Computed values

At the r²SCAN level, helium at an interstitial site (He_i) in tetragonal Zr4CN in I4_1md (remark: in a cell of 12 atoms) shows an Eb of one added He atom of -2.38 eV and a volume change on inserting one He atom of 2.9 Å^3.
At the r²SCAN level, helium at an interstitial site (He_i) in tetragonal LuPaO4 in I4_1/amd shows an Eb of one added He atom of -1.00 eV, a volume change on inserting one He atom of 2.0 Å^3 and a change in total cell magnetisation on addition of one helium atom of 0.00 μ_B.
According to r²SCAN, interstitial He in NaGaTaN3 in P63mc has an Eb of one added He atom of -1.33 eV, a volume change on inserting one He atom of 9.2 Å^3 and a change in total cell magnetisation on addition of one helium atom of 0.00 μ_B.
According to r²SCAN, helium at an interstitial site (He_i) in monoclinic Mg2MoO5 in C2/m has an Eb of one added He atom of -0.09 eV, a volume change on inserting one He atom of 3.4 Å^3 and a change in total cell magnetisation on addition of one helium atom of 0.00 μ_B.
At the r²SCAN level, helium at an interstitial site (He_i) in titanium(IV) oxide(B) in C2/m shows an Eb of one added He atom of -0.19 eV, a volume change on inserting one He atom of 0.7 Å^3 and a change in total cell magnetisation on addition of one helium atom of 0.00 μ_B.
According to r²SCAN, helium at an interstitial site (He_i) in monoclinic Sr2CaFeSi4O12 in C2 (remark: in a cell of 20 atoms) has an Eb of one added He atom of -0.89 eV and a volume change on inserting one He atom of 3.4 Å^3.
According to r²SCAN, helium at an interstitial site (He_i) in trigonal Ti9Si2C6 in P-31m (remark: in a cell of 17 atoms) has an Eb of one added He atom of -1.14 eV and a volume change on inserting one He atom of 4.1 Å^3.
At the r²SCAN level, helium at an interstitial site (He_i) in MnP-type platinum monogermanide shows an Eb of one added He atom of -2.36 eV, a volume change on inserting one He atom of 6.1 Å^3 and a change in total cell magnetisation on addition of one helium atom of 0.00 μ_B.
At the r²SCAN level, helium at an interstitial site (He_i) in monoclinic CaTi2Nb4N10 in Cm (remark: in a cell of 34 atoms) shows an Eb of one added He atom of -0.49 eV and a volume change on inserting one He atom of 0.9 Å^3.